Compound; System; Theory; Remark; Energy change on ligand uptake [eV]
Cl-covered monoclinic HfO2(-111), 9.2 Cl atoms/nm²; reaction Hf(Me2amd)2* + Cl* + H(Me2amd)(g) → Hf(Me2amd)3* + HCl(g) (Me2amd = N,N'-dimethylacetamidinate) at a top Hf atom (originally bonded to 4 O and 3 Cl), 1.31 nm² cell; ωB97M-V//r²SCAN+rVV10; "not checked against measurements; includes the strain of a crowded layer; may include a rearrangement of the surface"; 0.46
F-terminated m-HfO2(-111) (18.3 F nm⁻²); reaction Hf(NH3)* + NH3(g) → Hf(NH3)2* at a top Hf atom (originally bonded to already come out onto the surface, 6.3 Å from its site, and has 6 F), in a rebuilt form of the surface, 1.31 nm² cell; HSE06-D3(BJ)//r²SCAN+rVV10; "not checked against measurements; the surface has many rebuilt forms, and lower ones may exist; the surface is metastable, as it has a lower form"; -1.53
amorphous-state AlF3; reaction Al(CH3)2* + F* + CH4(g) → Al(CH3)3* + HF(g) at a top Al atom (originally bonded to 5 F), 1.39 nm² cell; ωB97M-V//r²SCAN+rVV10; "not checked against measurements; a state may be metastable; one site of one small amorphous model"; 2.94
fluorinated β-Ga2O3(010), with 11.6 F per nm²; reaction Ga* + DME(g) → Ga(DME)* (DME = 1,2-dimethoxyethane) at a top Ga atom (originally bonded to 3 F and 2 O), 1.37 nm² cell; rev-vdW-DF2//r²SCAN+rVV10; "not checked against measurements; the surface is metastable, as it has a lower form"; -1.73
HfF4 (100); reaction Hf(NMe2)3* + F* + HNMe2(g) → Hf(NMe2)4* + HF(g) at a top Hf atom (originally bonded to 6 F), 1.52 nm² cell; r²SCAN+rVV10; "not checked against measurements; a state may be metastable"; 0.91
clean (111) surface of bixbyite Y2O3; reaction Y(acac)2* + Hacac(g) → Y(acac)3* + H* (on O) at a top Y atom (originally bonded to 5 O), 1.94 nm² cell; HSE06-D3(BJ)//r²SCAN+rVV10; "not checked against measurements; a state may be metastable"; -2.00
β-ZrF4(-111); reaction Zr(CO)* + CO(g) → Zr(CO)2* at a top Zr atom (originally bonded to 6 F), 1.80 nm² cell; ωB97M-V//r²SCAN+rVV10; "not checked against measurements; a state may be metastable"; 0.04
bare α-Al2O3(0001); reaction Al(HCOO)2* + HCOOH(g) → Al(HCOO)3* + H* (on O) at a top Al atom (originally bonded to 3 O), 1.37 nm² cell; rev-vdW-DF2//r²SCAN+rVV10; not checked against measurements; -2.04
clean (10-10) facet of wurtzite-structure ZnO; reaction Zn* + CH3OH(g) → Zn(OCH3)* + H* (on O) at a top Zn atom (originally bonded to 3 O), 1.34 nm² cell; ωB97M-V//r²SCAN+rVV10; "not checked against measurements; a state may be metastable"; -1.33
amorphous-state HfF4; reaction Hf* + F* + H(Me2amd)(g) → Hf(Me2amd)* + HF(g) (Me2amd = N,N'-dimethylacetamidinate) at a top Hf atom (originally bonded to 6 F), 1.39 nm² cell; rev-vdW-DF2//r²SCAN+rVV10; "not checked against measurements; one site of one small amorphous model"; -0.42
amorphous-state GaF3; reaction GaCl* + F* + SiCl4(g) → GaCl2* + SiFCl3(g) at a top Ga atom (originally bonded to 5 F), 1.39 nm² cell; rev-vdW-DF2//r²SCAN+rVV10; "not checked against measurements; a state may be metastable; one site of one small amorphous model"; -0.60
clean (111) surface of bixbyite Sc2O3; reaction Sc(acac)* + Hacac(g) → Sc(acac)2* + H* (on O) at a top Sc atom (originally bonded to 5 O), 1.67 nm² cell; HSE06-D3(BJ)//r²SCAN+rVV10; "not checked against measurements; a state may be metastable"; -1.80
bare r-TiO2(110) (r = rutile); reaction Ti(acac)* + Hacac(g) → Ti(acac)2* + H* (on O) at a top Ti atom (originally bonded to 5 O), 1.15 nm² cell; rev-vdW-DF2//r²SCAN+rVV10; "not checked against measurements; a state may be metastable; crowded by its periodic images; sensitive to the slab's thickness"; -0.16
LaF3 (0001); reaction La* + F* + Al(CH3)3(g) → La(CH3)* + AlF(CH3)2(g) at a top La atom (originally bonded to 9 F), 1.33 nm² cell; RPBE//r²SCAN+rVV10; not checked against measurements; 1.03
BaF2(111); reaction Ba* + F* + SiI4(g) → BaI* + SiFI3(g) at a top Ba atom (originally bonded to 7 F), 1.48 nm² cell; ωB97M-V//r²SCAN+rVV10; not checked against measurements; -1.00
α-cristobalite SiO2(101), θ(F) = 4.9 nm⁻²; reaction Si* + F* + CH3SH(g) → Si(SCH3)* + HF(g) at a top Si atom (originally bonded to 3 O and 1 F), 1.63 nm² cell; r²SCAN+rVV10; not checked against measurements; 0.84
ZnF2 (110); reaction Zn(C2H5)* + F* + C2H6(g) → Zn(C2H5)2* + HF(g) at a top Zn atom (originally bonded to 5 F), 1.65 nm² cell; r²SCAN+rVV10; "not checked against measurements; a state may be metastable"; 3.16